## non-crystalline Si₃N₄ with 4.3 surface NH₂ and 4.3 surface NH per square nanometer, reaction N-H* + Ru(tmm)(CO)3 → N-Ru(CO)3(tmm·H)* (Ru(tmm)(CO)3 = tricarbonyl(trimethylenemethane)ruthenium) at a full inhibitor layer of hexafluoroacetylacetone (enol) (bound by Hhfac + NH2* → C5HO2F6* + NH3; 1.7 per nm²), less one molecule per cell,, lateral cell area 1.16 nm², under 10 Pa of gas
transition-state theory on ωB97M-V//r²SCAN+rVV10 results
remark: not checked against measurements; its edge-sharing tetrahedra may be unusually reactive; one patch of a glass that a learned potential made; the slab has a lower form; with estimated vibrations
activation energy of the reaction from the adsorbed state, from the local Arrhenius slope at 250 °C: 1.39 eV
common logarithm of the forward reaction rate coefficient (per second, from the adsorbed state) at 250 °C: -0.4
log10 of the rate constant of the reverse reaction in s⁻¹ at 250 °C: 2.4
log10 of the one-way (forward) rate per site in s⁻¹ at 250 °C, with no reverse reaction: -6.9

## methylated a-SiO₂ representing SiOCH, with surface densities of 2.8 nm⁻² for Si-CH₃ and 1.4 nm⁻² for OH, reaction O-H* + HfCl4 → O-HfCl3* + HCl at a full inhibitor layer of bis(dimethylamino)dimethylsilane (bound by SiMe2(NMe2)2 + H* → SiC4H12N* + C2H7N; 0.7 per nm²), lateral cell area 1.45 nm², under 10 Pa of gas
transition-state theory on optB88-vdW//r²SCAN+rVV10 results
remark: not checked against measurements; one patch of a glass that a learned potential made; the slab may have a lower form; with estimated vibrations
activation energy of the reaction from the adsorbed state, from the local Arrhenius slope at 250 °C: 0.58 eV
common logarithm of the forward reaction rate coefficient (per second, from the adsorbed state) at 250 °C: 7.0
log10 of the rate constant of the reverse reaction in s⁻¹ at 250 °C: 8.9
Arrhenius desorption energy E_des of the gaseous product, T = 250 °C: 0.29 eV
log10 of the desorption rate constant of the gaseous product in s⁻¹ at 250 °C: 11.1
base-10 logarithm of the reactive sticking coefficient, 250 °C: -4.2

## bare (0001) face of ruthenium, reaction Ru(EtCp)2 → C14H17Ru* + H* (by C-H scission; Ru(EtCp)2 = bis(ethylcyclopentadienyl)ruthenium) at a full inhibitor layer of pivalic acid (bound by tBuCOOH → C5H9O2* + ½ H2; 3.8 per nm²), lateral cell area 1.57 nm², under 10 Pa of gas
transition-state theory on r²SCAN+rVV10 results
remark: not checked against measurements; an unconfirmed saddle; the inhibitors move aside, over an unknown barrier; with estimated vibrations
activation energy of the reaction from the adsorbed state, from the local Arrhenius slope at 250 °C: 0.72 eV
log10 of the attempt frequency for reaction from the adsorbed state in s⁻¹ at 250 °C: 12.8
common logarithm of the forward reaction rate coefficient (per second, from the adsorbed state) at 250 °C: 5.9
log10 of the rate constant of the reverse reaction in s⁻¹ at 250 °C: 8.3
base-10 logarithm of the reactive sticking coefficient, 250 °C: -7.0